Simulation summary

* thermal ALD of Ru on Ru(0001) from Ru(CH2CHCH2)2(cod), then O3, then H2, doses: 10 Pa for 2 s then 100 Pa for 10 s then 100 Pa for 10 s, with 5 s purges, cod: 1,5-cyclooctadiene: a mean-field microkinetic model on optB88-vdW//rev-vdW-DF2 (worse than guessing on published processes) (remark: this model missed its lab check; the model has no sink for the precursor's carbon, so any that stays limits growth; no growth of Ru, with solid RuO2 favoured; that may be false, as this functional puts deposition too far uphill) net Ru growth per cycle (100 °C) 0.00 atoms/nm²